Task: estimate the DFT-r2SCAN result for CoK2F2Br2 (space group C2/m) (+2% biaxial strain parallel to (001)).
Answer: magnetization M 0.43 Bohr magnetons per atom

Q: What does DFT-PBEsol give for HfAu3 (space group I4/mmm)?
A: The heat of formation is -0.47 eV per atom.

Q: What does HSE06+BSE give for Sr2SF2 (space group P-3m1)?
A: The real part of the complex refractive index at 589 nm with excitonic effects is 1.958.

Q: What does DFT (LDA) give for B2 RuAl (space group Pm-3m) (+1.5% biaxial strain in the (110) plane, other dimensions held) (remark: without LO-TO splitting)?
A: The highest-frequency Γ mode without LO–TO splitting is 317 cm-1.

Q: What does DFT (LDA) give for Ag2SrS2 (space group I4/mmm)?
A: The theoretical min. direct gap is 0.844 eV.

Task: estimate the DFT-PBEsol result for CuAg2 (space group I4/mcm).
Answer: heat of formation 0.12 eV per atom

Task: estimate the DFT (LDA) result for Sn3Ge3Se3STe2 (space group Cm) (remark: doubtful: it includes the strain energy of another functional's geometry).
Answer: heat of formation -0.28 eV per atom

Q: What does PBEsol+SOC give for PuCl3 (space group P63/m) (+4.5% biaxial strain parallel to (0001)) (remark: doubtful)?
A: The theoretical band gap is 0.00 eV.

Q: What does MACE-MPA-0 (machine-learned potential) give for NiRhMo6 (space group Pm-3)?
A: The B0 is 279 GPa.

Task: estimate the r²SCAN+D3(BJ)-ATM result for GaAuSTe (space group I212121).
Answer: V/N 25.1 Å^3/atom

Task: estimate the DFT-PBEsol result for In2SeBr4 (space group I4/mmm).
Answer: V/N 32.7 Å^3/atom

Q: What does evGW@r²SCAN give for ordered Hf0.25Zr0.5Ti0.25O2 (space group P-42m) (biaxially strained by +1% in the (100) plane, cell otherwise fixed)?
A: The theoretical band gap is 6.12 eV.